Computed values

Within r²SCAN+rVV10, zinc blende ZnO doped with 4.17% Sr on the cation sites (fully relaxed Zn₄₆Sr₂O₄₈ supercell, one special quasi-random structure) is found to have an average Bader charge of Zn of 1.28 e, an average Bader charge of Sr of 1.54 e and an average Bader charge of O of -1.29 e. zinc blende ZnO with Mg on 50% of the cation sites (stress-free, one quasi-random Zn24Mg24O48 cell) was studied in r²SCAN+rVV10, where its average Bader charge of Zn equals 1.26 e, its average Bader charge of Mg equals 1.73 e and its average Bader charge of O equals -1.49 e.